magnesium pyroarsenate (space group P21/c, No. 14)
functional: DFT-LDA
G: 61 GPa
modulus of elasticity: 153 GPa

trirutile Ta2VO6, (110) face, slab: large
functional: the study of adsorption in HSE06+D4 (starting from r2SCAN+rVV10's structures)
energy of adsorption of hydrogen from D4-corrected HSE06: -0.11 eV

Pd3Pb3Bi4 (space group Cmcm), (111) surface
functional: r2SCAN meta-GGA
work function: 4.0 eV

sodium yttrium orthosilicate (space group Pnma, No. 62), ion: Cu, by: interstitial, directions: 1
functional: HSE06 (on a learned potential's structures, which DFT didn't relax again where its forces were small, with any size correction from that potential's own relaxations, and in HSE06's lattice)
lowest barrier to long-range interstitial Cu migration with the HSE06 hybrid functional: 0.66 eV

Cr2 Mo1 (space group Fd-3m, No. 227)
functional: r2SCAN meta-GGA
formation energy from the elements: 0.3 eV atom⁻¹

barium hydride (space group Fm-3m, No. 225)
functional: QSGW
smallest direct gap from quasiparticle self-consistent GW: 5.43 eV

Ba1 Ca2 Te3 (space group P-3m1, No. 164)
functional: r2SCAN+rVV10
bulk elastic modulus: 38 GPa

Ge1 Hf1 Li2 O5 (space group P4/nmm, No. 129)
functional: DD-RSH-CAM with spin-orbit coupling
theoretical E_gap: 7.9 eV

N4 Na2 Ta3 (space group P-3m1, No. 164)
functional: r2SCAN+rVV10
interlayer sliding barrier: 0.40 meV Å⁻²
energy barrier for interlayer sliding at the more resistant gap if two exist: 0.40 meV Å⁻²

GeSi2O6 (space group C2)
functional: r2SCAN+rVV10
electron density-of-states effective mass: 0.51 m_0
hole density-of-states effective mass: 10.74 m_0
minimum CB to CB+1 separation ΔE_min around the CBM: 3.65 eV
minimum directional electron effective mass: 0.49 m_0
heaviest principal electron mass: 0.57 m_0
splitting between the spin-up and spin-down conduction band minima: 0.00 eV

Pr3Al3V2O12 (space group Ia-3d)
functional: r2SCAN meta-GGA
remark: 4f moments left out; the magnetic order is undecided
magnetization M: 0.2 μB/atom

B37 N35 (space group Pm, No. 6)
functional: r2SCAN meta-GGA
magnetization M: 0.0 μB/atom